With MACE-MPA-0 (machine-learned potential), we obtain for the yttrium gallium selenide YGaSe2 (space group Pm, monoclinic) a G_H of 32.34 GPa, an E_VRH of 82.26 GPa, a Poisson's ratio (Hill) of 0.272, an aggregate compressional wave velocity V_P of 4.251 km s⁻¹, a polycrystalline transverse sound velocity of 2.380 km s⁻¹ and a Debye temperature derived from elastic moduli of 277.2 K.
With LDA, we obtain for Pt3Cd (space group Pm-3m) (+1.6% biaxial strain in the (001) plane) a N(E) within ~0.2 eV of E_F of 0.889 states/eV per atom, an avg. Fermi velocity v_F of 4.428 10⁵ m/s, a ΔE vs. the undeformed cell of 4.569 meV/atom and a direction-averaged in-plane stress σ_ip (positive for tension) of 2.815 GPa.